With RPBE on r2SCAN geometries, we obtain for amorphous Ru37Ta37N26 with one Ru atom replaced by Au (averaged over the different sites) (remark: not checked against measurements; a learned potential made the glass; only 2 sites gave a value) a ΔE_sub, reference: bulk Au, bulk Ru of 0.65 eV.

With PW6B95-D3(BJ)//ωB97X-D3(BJ), we obtain for the gas-phase reaction MoOF4 + SiH3OH → MoO(OSiH3)F3 + HF (second reactant: a molecular model of a lone silanol, in its smallest model; surface modeled: silica) (remark: not checked against measurements) an enthalpy of reaction at 298 K of -5.4 kJ mol⁻¹.

With PBEsol, we obtain for the band of the scissor of CH2 bonded to two C (mixed with the antisymmetric deformation of CH3 bonded to O; antisymmetric deformation of CH3 bonded to C; 2 modes per cell) at the reacting site after the step O-H* + Si(nPr)(OMe)3 → O-Si(nPr)(OMe)2* + MeOH on hydroxylated α-cristobalite SiO2(101) (single silanols, 4.9 OH/nm²) (computational cell 1.6 nm² in area) (remark: not checked against measurements; the product may have lower forms; rough, from few k-points) an in-plane infrared intensity Ix + Iy per cell of 19 km/mol.

Calculations on the reaction PH3(g) → PH2* + H* (dissociative adsorption) at the two atoms of one dimer (bare Si and bare Si) on clean Si(001)-2×1 with a single Ge atom at the nearest non-bonded equivalent surface site (slab model with a 2.36 nm² lateral cell) with transition-state theory on rev-vdW-DF2//r2SCAN+rVV10 (remark: r2SCAN+rVV10 missed its lab check on barriers) yield a log10 of the rate in s⁻¹ per unoccupied site for gas-phase reactant at 1 Torr crossing the barrier at 600 °C of 4.5, a log10 of the rate in s⁻¹ per unoccupied site for gas-phase reactant at 1 Torr crossing the barrier at 800 °C of 4.2 and a log10 of the rate in s⁻¹ per unoccupied site for gas-phase reactant at 1 Torr crossing the barrier at 1000 °C of 4.0.

With ωB97M-V//ωB97X-D3(BJ), we obtain for the gas-phase dissociative electron attachment e⁻ + TeH(tBu) → Te(tBu) + H⁻ (remark: not checked against measurements) a thermochemical onset at 0 K of 1.94 eV.

Calculations on the nearest metal to an H on metal at an O vacancy holding one H (charge -1; with two electrons trapped on metals) in amorphous InGaZnO4 with r2SCAN (remark: such values missed their lab check; a learned potential made the glass; some sites may ionize in a larger cell; some sites include a lasting rearrangement of the glass; most sites are probably less stable than at charge +1) yield a site-averaged magnitude of the ⁶⁷Zn NMR quadrupolar coupling C_Q (15 such Zn sites) of 20.7 MHz, a smallest absolute ⁶⁷Zn quadrupole coupling constant C_Q among 15 sites occupied by Zn of 13.1 MHz, a ⁶⁷Zn NMR quadrupolar coupling magnitude abs(C_Q), highest of 15 Zn sites of 30.6 MHz, a ⁶⁷Zn NQCC (C_Q) magnitude scatter (1σ, N = 15 Zn sites) of 4.7 MHz, a size of the quadrupole coupling C_Q of ⁶⁷Zn (mean over the 12 sites where it's bonded to 3 O and 1 H) of 20.7 MHz and a size of the quadrupole coupling C_Q of ⁶⁷Zn (mean over the 3 sites where it's bonded to 4 O and 1 H) of 20.8 MHz.

Calculations on the aqueous reaction in which H2O2 oxidizes the germanium cluster model GeH2(GeH3)-H at its Ge–H bond (+3 explicit H2O, 1 M etchant, 1-step oxidation) with ωB97M-V/SMD//B3LYP-D4 (remark: this method missed its lab check; B3LYP-D4 and ωB97M-V disagree, so the saddle may be misplaced; probably too high, as this functional overestimates saddles with a long O-O bond; ωB97M-V's barriers for Ge and SiGe are far above those from measured etch rates) yield a gas-phase electronic energy term in the Gibbs free energy barrier ΔG‡ at 25 °C of 96.2 kJ mol⁻¹, a continuum solvation contribution to the Gibbs energy of activation at 25 °C of 30.3 kJ mol⁻¹, a vibrational zero-point term in the activation Gibbs energy at T = 25 °C of -6.0 kJ mol⁻¹, a thermal enthalpy component of the free energy barrier at 25 °C of 0.6 kJ mol⁻¹ and an entropic barrier −TΔS‡ at 25 °C of 47.1 kJ mol⁻¹.

With r2SCAN+rVV10, we obtain for the reaction MoCl5 → MoCl4* + Cl* at a full inhibitor layer of butanethiol (bound by BuSH + OH* → C4H9S* + H2O; 2.7 per nm²) on a-TiO2 with an OH site density of 4.1 sites/nm² (1.46 nm² of surface per supercell) (remark: not checked against measurements; from a constrained structure, not a true saddle; one patch of a glass that a learned potential made) a ΔETS (vs. separated reactants) of -0.67 eV, an ETS − EIS, with the adsorbed state as initial state (IS) of 0.95 eV and an ETS(inhibited) − ETS(uninhibited), each at its best site of 0.74 eV.